Calculated properties

* LaY₂AlO₆ [Pmn2₁]: r²SCAN theoretical largest eigenvalue gap in the neighborhood of the Fermi level 4.307 eV, theoretical energy gap between occupied and unoccupied states 4.307 eV
* La₄Zn₃Si₅ [P6̄m2], Cu-for-Zn substitution (site 1 of 2), substituted fraction x = 1/9: r2SCAN+SOC density of states within about 0.4 eV of the Fermi energy 0.442 states/eV per atom
* SrCuCo₂F₈ (0 1 0) [Cmmm], thickness t = 3.6 Å: HSE ionization potential 6.42 eV
* Sr₄PtPd₅P₆ [Immm], neutral Pd vacancy (site 3 of 3), supercell size: 32 atoms, reference: pure elements: r2SCAN+SOC (remark: doubtful: it includes the strain energy of another functional's geometry) formation energy E_f 0.99 eV
* La₂NiAl₄Ge₂ (1 0 1) [I4/mmm], thickness t = 16.6 Å: r²SCAN surface formation energy 1.13 J/m²
* Zr₃TiTa₄Ge₄ [Amm2]: SOGGA11 atomic volume 18.9 Å^3/atom
* CrNi₃ [P6₃/mmc], neutral Ni vacancy, supercell of 24 atoms: HSE density of states within about 0.4 eV of the Fermi energy 0.347 states/eV per atom, spin polarisation of the electronic states near the Fermi level -9.37 %, net spin magnetization integrated over the cell 10.32 μB, maximum local spin moment 3.621 μB
* ZrTaC₂ [P3m1], neutral Zr on the Ta site (site 1 of 3), supercell of 36 atoms: MS-PBEl density of states within about 0.4 eV of the Fermi energy 0.255 states/eV per atom
* Zr₃RhGa₅ (101̄0) [P6̄2m], thickness t = 22.9 Å: HISS density of states within about 0.2 eV of the Fermi energy 0.254 states/eV per atom
* D019 Co₃Pt (0001), thickness t = 6.1 Å: HSE vacuum work function 4.65 eV
* SrAu2SiSe4 [I222], (010) surface, 11.6 Å film: HSE electron affinity 3.63 eV
* InGaS₃ [P6₁], Zn-for-Ga substitution, substituted fraction x = 1/6: HSE (remark: doubtful: it includes the strain energy of another functional's geometry) substitution energy E_sub 1.96 eV
* SrCa7 [Fm-3m], Na substituting for Sr, 1 in 4: r²SCAN a-axis length 11.23 Å, doped-site bond distance d_avg, averaged over the 12 nearest neighbours 3.918 Å, volume change per atom -1.316 %
* SrCuMnSe₃ (0 1 0) [P2₁/m], thickness t = 5.9 Å: BEEF-vdW net magnetic moment μ 0.67 μB per atom
* ZrNiAl-type ScRuSi: OFR2 589 nm reflectivity 46.84 %, refractive index at 589 nm 3.552, optical constant k at λ = 589 nm 2.451, refractive index at 193 nm 1.607, optical constant k at λ = 193 nm 2.051
* Ba₃Sr₄O₇ [Immm], S-for-O substitution (site 4 of 4), substituted fraction x = 1/14: SevenNet-0 (machine-learned potential) substitution energy E_sub 1.73 eV
* GaBP2 [Pm], neutral Ga-on-B antisite (site 1 of 3), 24-atom cell: HSE theoretical largest eigenvalue gap in the neighborhood of the Fermi level 1.127 eV, theoretical energy gap between occupied and unoccupied states 1.127 eV
* H₃GaNF₃ [C2]: evGW0@r2SCAN theoretical largest eigenvalue gap in the neighborhood of the Fermi level 10.03 eV, theoretical energy gap between occupied and unoccupied states 10.03 eV
* AgLiCdSiS4 [I-4]: GW (G0W0@r2SCAN) theoretical energy gap 3.04 eV
* ZrTiVSe6 [Cm]: DFT-LDA net magnetic moment μ 0.09 μB per atom
* Zn2SiO4 [I-42d], Pd substituting for Zn, 1 in 12: r²SCAN net spin magnetization integrated over the cell 2 μB, maximum local spin moment 1.338 μB
* HgFeC4N4S4 [I-4], neutral C-on-N antisite, 28-atom cell: GGA-PBEsol mean radial displacement of the defect's first coordination shell (positive outward) 0.008 Å, largest displacement of a host atom 0.243 Å
* purple plague (AuAl₂) [Fm3̄m], Re-for-Au substitution, substituted fraction x = 1/16: BEEF-vdW (remark: doubtful) density of states within about 0.4 eV of the Fermi energy 0.379 states/eV per atom
* BaTlAs [P3m1], Pt-for-Tl substitution, substituted fraction x = 1/9: r²SCAN a-axis length 4.614 Å, c-axis length 5.330 Å, doped-site bond distance d_avg, averaged over the 3 nearest neighbours 2.561 Å, volume change per atom -3.033 %
* ScZrRuFe (1 1 0) [F4̄3m], thickness t = 8.9 Å: MACE-MPA-0 (machine-learned potential) surface formation energy 1.71 J/m²
* elpasolite Rb₂NaVF₆, neutral Na self-interstitial, supercell size: 30 atoms, reference: pure elements: r²SCAN (remark: doubtful: it includes the strain energy of another functional's geometry) formation energy E_f -0.12 eV
* IrPd₂Te₆ [P3̄1m]: r²SCAN density of states within about 0.4 eV of the Fermi energy 0.372 states/eV per atom
* SrRuCoAs₂ [I4̄m2], neutral Sr vacancy, supercell of 25 atoms: PBEsol+DMFT largest persistent d-electron local moment in the paramagnet 0.094 μB, largest instantaneous d-electron local moment 1.471 μB
* TiAu₂ [I4/mmm]: vdW-DF2 net magnetic moment μ 0.16 μB per atom
* HfTi2MoN4 [P-3m1], neutral N vacancy (next to 3 Mo and 3 Ti), 32-atom cell: r²SCAN mean radial displacement of the defect's first coordination shell (positive outward) 0.059 Å, largest displacement of a host atom 0.088 Å
* TaWN (101̄0) [P31m], thickness t = 18.0 Å: r2SCAN+D3(BJ)-ATM theoretical energy gap 0.00 eV
* HgBi₂ (101̄1) [P3̄m1], thickness t = 9.4 Å: r²SCAN surface formation energy 0.31 J/m²